Crystal	Symmetry	Method	Magnitude of the As quadrupole coupling constant [MHz]	Highest ν_NQR(As) [MHz]
Sr8Bi3AsI4	R-3m	r2SCAN+rVV10	31.0	15.5